DFT results

- PbSi5 [P3m1], Al substituting for Pb, 1 in 4: PBE DOS near EF (about ±0.4 eV) 0.110 states/eV per atom
- Si3CGe2 [Cm, monoclinic], B_C center (site 2 of 2), 1 in 6: GFN1-xTB (tight binding) DOS near EF (about ±0.4 eV) 0.116 states/eV per atom
- ordered Rb0.5K0.5Ba3 [P-6m2, hexagonal]: PBEsol DOS near EF (about ±0.4 eV) 1.578 states/eV per atom, Voigt–Reuss–Hill shear modulus 3.24 GPa, VRH-averaged elastic modulus E 8.41 GPa, maximum phonon frequency at Γ (simulation cell) 90.59 cm⁻¹, mixing enthalpy with respect to P63/mmc KBa3 and P63/mmc RbBa3 0.352 meV atom⁻¹, ν (Hill average) 0.299
- Nb3Cr3Ga2 [R32, rhombohedral]: vdW-DF (remark: doubtful) DOS near EF (about ±0.4 eV) 1.048 states/eV per atom
- TaMo2C3 [P-6m2, hexagonal], S_C center (site 4 of 4), 16.7% S: PBE DOS near EF (about ±0.4 eV) 0.205 states/eV per atom
- CSi5 [C2/m, monoclinic]: PBEsol DOS near EF (about ±0.4 eV) 0.145 states/eV per atom
- TaMoS2Se2 [P3m1, trigonal], under -1.5% of biaxial strain in the (0001) plane: LDA DOS near EF (about ±0.4 eV) 0.364 states/eV per atom
- AlB2-type magnesium diboride, Al_B center, 1 in 16: PBE+D3(BJ) DOS near EF (about ±0.4 eV) 0.230 states/eV per atom
- ordered Zr0.5Ti0.5N [P-6m2, hexagonal], neutral Vac_Zr center, 36-atom cell: PBEsol DOS near EF (about ±0.4 eV) 0.311 states/eV per atom
- MoTeSe, sheet: PBE DOS near EF (about ±0.4 eV) 0.269 states/eV per atom
- TaWSe2Te2 [P3m1, trigonal], under +2% of biaxial strain in the (0001) plane: LDA DOS near EF (about ±0.4 eV) 0.419 states/eV per atom
- W3MoSi8 [C2/m], neutral H interstitial, 36-atom cell: PBE DOS near EF (about ±0.4 eV) 0.146 states/eV per atom
- C14 Laves phase MgZn2: r²SCAN (remark: doubtful) DOS near EF (about ±0.4 eV) 0.245 states/eV per atom
- LiPd2Sb [Fm-3m, cubic]: PBE DOS near EF (about ±0.4 eV) 0.439 states/eV per atom
- Mg2AgCuSb2 [R3m], neutral Sb-on-Ag antisite, 24-atom cell: PBE DOS near EF (about ±0.4 eV) 0.260 states/eV per atom
- SnSi3CGe3 [R3m, rhombohedral]: PBEsol DOS near EF (about ±0.4 eV) 0.052 states/eV per atom
- LaAuGe [P6_3mc, hexagonal]: PBE DOS near EF (about ±0.4 eV) 0.281 states/eV per atom
- PbNi3SnS2 [R-3m, rhombohedral], Cu_Pb center, 1 in 4: rev-vdW-DF2 (remark: doubtful) DOS near EF (about ±0.4 eV) 0.524 states/eV per atom
- TiMoN2 [Pmm2, orthorhombic]: PBEsol DOS near EF (about ±0.4 eV) 0.140 states/eV per atom
- Zr8N5 [P-4m2, tetragonal], Sn_Zr center (site 1 of 4), 12.5% Sn: LDA DOS near EF (about ±0.4 eV) 0.474 states/eV per atom
- Hf4CN [Cmmm, orthorhombic]: BLYP DOS near EF (about ±0.4 eV) 0.512 states/eV per atom
- monoclinic Nb6C5 [C2/m, monoclinic]: LDA DOS near EF (about ±0.4 eV) 0.337 states/eV per atom
- CoNi2Al3 [P-3m1], Au substituting for Ni, 8.33% Au: optB88-vdW DOS near EF (about ±0.4 eV) 0.562 states/eV per atom
- HfNbN2 [P4/mmm, tetragonal]: LAK (remark: doubtful) DOS near EF (about ±0.4 eV) 0.416 states/eV per atom